{"compound": "amorphous InGaZnO4 (cooled at 270 K/ps)", "system": "In atom (bonded to 5 O; to 6 O without the defect; 3.46 Å from the defect) at an O vacancy holding two H (charge +2; as one H on metal and a hydroxyl; the missing O was bonded to 2 In and 1 Ga; nearest metals Ga at 1.8 Å, In at 2.4 Å, Zn at 2.9 Å, In at 3.0 Å and In at 3.7 Å)", "method": "r2SCAN", "remark": "such values missed their lab check, which had only other elements; a learned potential made the glass", "indium-115 quadrupolar coupling C_Q [MHz]": 206, "quadrupole asymmetry parameter η": 0.63}